DFT results

r²SCAN on r²SCAN+rVV10 geometries predicts that a surface Hf atom (bonded to 7 O, and to F of the adsorbate; 1.6 Å below the adsorbate-free surface's top heavy atom) beside intact adsorbed SiF2 on non-crystalline HfO2 carrying 6.7 OH per nm² of surface (coverage = 0.84/nm2) (remark: one small patch, and a learned potential made the glass) has a net Bader charge of the hafnium atom in the ground state of 2.69 e and a net Bader charge of the core-ionized hafnium atom, core-hole charge included of 2.83 e.